Calculated properties

crystal & case & theory & remark & result \\
\hline
H/Si(110) at a coverage of one H on every top-layer Si atom & etch step (*Si)(*SiH)Si(OH)2 + H2O(g) → (*SiH)Si(OH)3 + *SiH (H2O breaking the Si-Si back bond; once the site has reacted with 1 H2O), A$_{cell}$ = 1.25 nm² & transition-state theory on HSE06-D3(BJ)//r2SCAN+rVV10 with a CCSD(T) cluster correction & r2SCAN+rVV10 missed its lab check on barriers & log10(r/s⁻¹) for barrier crossing per vacant site from the gas at 1 Torr and 25 °C -11.6; log10(r/s⁻¹) for barrier crossing per vacant site from the gas at 1 Torr and 250 °C -5.4; log10(r/s⁻¹) for barrier crossing per vacant site from the gas at 1 Torr and 600 °C -2.0; log base 10 of the per-second reaction rate constant of the adsorbed species at 25 °C -7.9; log base 10 of the per-second reaction rate constant of the adsorbed species at 250 °C 1.0; log base 10 of the per-second reaction rate constant of the adsorbed species at 600 °C 5.8 \\
β-Si$_3$N$_4$(0001) surface terminated with 6.0 F and 6.0 NH per nm² & ligand transfer F* + HBr → Br* + HF, which hands Br to a top Si atom (originally bonded to 3 N and 1 F), 1.50 nm² slab cell & transition-state theory on ωB97M-V//r2SCAN+rVV10 with a CCSD(T) cluster correction & r2SCAN+rVV10 missed its lab check on barriers & log10(rate/s⁻¹) per free site, from the gas at 1 Torr and 150 °C -23.7; log10(rate/s⁻¹) per free site, from the gas at 1 Torr and 250 °C -18.7; log10(rate/s⁻¹) per free site, from the gas at 1 Torr and 350 °C -15.3; log10 of the kinetic constant in s⁻¹ for the adsorbed molecule passing over the barrier at 150 °C -17.2; log10 of the kinetic constant in s⁻¹ for the adsorbed molecule passing over the barrier at 250 °C -11.7; log10 of the kinetic constant in s⁻¹ for the adsorbed molecule passing over the barrier at 350 °C -8.0 \\
H/Ge(111) at a coverage of one H on every top-layer Ge atom & etch step (*Ge)GeH2Cl + H2O(g) → *GeH + GeH2Cl(OH)(g) (H2O breaking the last Ge-Ge back bond), A$_{cell}$ = 1.25 nm² & transition-state theory on RPBE//r2SCAN+rVV10 & r2SCAN+rVV10 missed its lab check on barriers & log10(r/s⁻¹) for barrier crossing per vacant site from the gas at 1 Torr and 25 °C -24.8; log10(r/s⁻¹) for barrier crossing per vacant site from the gas at 1 Torr and 250 °C -13.3; log10(r/s⁻¹) for barrier crossing per vacant site from the gas at 1 Torr and 600 °C -7.2 \\
amorphous SiO2 with 4.1 F per nm² & etch step (*O)SiF3 + Cl(g) → *O• + SiClF3(g) (Cl• breaking the last Si-O back bond, from the Si side; once the site has reacted with 1 HF), at a site where one Si atom starts bonded to F at 1.56, F at 1.56, F at 1.57, O at 1.60 Å, 1.45 nm² cell & transition-state theory on r2SCAN+rVV10 & this method missed its lab check on barriers; one patch of a glass that a learned potential made; one site of one small amorphous model; semilocal DFT tends to lower or remove radicals' barriers; the products lie above the transition state; the surface is metastable, as it has a lower form; without the halogen atom's spin-orbit coupling & log10(rate/s⁻¹) per free site, from the gas at 1 Torr and 25 °C -9.5; log10(rate/s⁻¹) per free site, from the gas at 1 Torr and 250 °C -3.8; log10(rate/s⁻¹) per free site, from the gas at 1 Torr and 600 °C -0.7 \\